## aqueous cleavage of the Si-H bond of Si-H at a corner of a ten-atom cage cut from silicon and capped with H, as on a (111) face (a cluster model of silicon) by acid hydrolysis with H3O⁺, 3 additional explicit water molecules, 1 M etchant, direct pathway without adduct formation
ωB97M-V/SMD//B3LYP-D4 results
remark: this method missed its lab check; probably too high, as the hydronium must stay beside the bond
gas-phase electronic component of the free-energy barrier at 25 °C: 155.1 kJ mol⁻¹
ΔΔG‡_solv (continuum model, 25 °C): -16.8 kJ mol⁻¹
contribution of the zero-point energy change to the free energy of activation at 25 °C: -7.5 kJ mol⁻¹
ΔH_therm contribution to ΔG‡(25 °C): -3.0 kJ mol⁻¹
ΔG‡ − ΔH‡ at 25 °C (entropic term, −TΔS‡): 61.1 kJ mol⁻¹